Simulation summary

| Formula | Symmetry | Theory | Remark | Result |
|---|---|---|---|---|
| tetragonal Cu4Ru | I4/mmm | PET-MAD-S 1.6 (machine-learned potential) | without LO-TO splitting | highest-frequency Γ mode without LO–TO splitting 239 cm^-1 |
| HfZr3N4 | Pmmm | DFT (PBEsol) | - | volume 11.7 Å3/atom |
| rhombohedral ZnLaPO | R-3m | AM05 | - | directionally averaged hole effective mass (harmonic mean) 0.407 m_0 |
| hexagonal NiAuO2 | P63/mmc | PBEsol+SOC | - | DOS within ~0.2 eV of E_F 0.538 states/eV per atom; maximum spin magnetic moment on a single atom 0.743 Bohr magnetons; largest magnitude of the atomic orbital moment μ_L 0.060 Bohr magnetons |